Calculated properties

SnTe2 (P63mc), -1% biaxial strain in the (0001) plane by rev-vdW-DF2 (remark: doubtful: it relaxed to a cell whose proportions differ from the given one's by over 8%) -> volume 31.1 Å³/atom